DFT results

* MgCr3(SO4)6 (space group R3): r2SCAN+U d$_{NN}$(S–O) 1.44 angstrom, d$_{NN}$(Cr–O) 1.90 angstrom, d$_{NN}$(Mg–O) 2.03 angstrom
* lithium thallium manganese chloride (LiTlMnCl$_4$) (space group P2$_1$/m): r2SCAN+U+rVV10 d$_{NN}$(Li–Cl) 2.27 angstrom, d$_{NN}$(Mn–Cl) 2.44 angstrom, d$_{NN}$(Tl–Cl) 3.00 angstrom
* barium silver tin fluoride (BaAg$_2$SnF$_8$) (space group P2/m): r2SCAN meta-GGA d$_{NN}$(Sn–F) 1.97 angstrom, d$_{NN}$(Ag–F) 2.38 angstrom, d$_{NN}$(Ba–F) 2.61 angstrom
* yttrium zirconium silicide (YZrSi$_2$) (space group Pmc2$_1$): r2SCAN meta-GGA shortest Si–Si bond length 2.45 angstrom, d$_{NN}$(Zr–Si) 2.82 angstrom, d$_{NN}$(Y–Si) 2.85 angstrom
* Cs3CuBr5 (space group I422): r2SCAN+U+rVV10 d$_{NN}$(Cu–Br) 2.38 angstrom, d$_{NN}$(Cs–Br) 3.54 angstrom
* Au4BiSb3 (space group Pm-3m): r2SCAN meta-GGA d$_{NN}$(Au–Bi) 2.88 angstrom, d$_{NN}$(Au–Sb) 2.88 angstrom
* K$_8$O$_4$Br (space group C2/m): r2SCAN+rVV10 d$_{NN}$(K–O) 2.52 angstrom, d$_{NN}$(K–Br) 3.36 angstrom
* cobalt rhodium telluride (Co$_3$RhTe$_8$) (space group C2/m): r2SCAN+rVV10 d$_{NN}$(Co–Te) 2.54 angstrom, d$_{NN}$(Rh–Te) 2.62 angstrom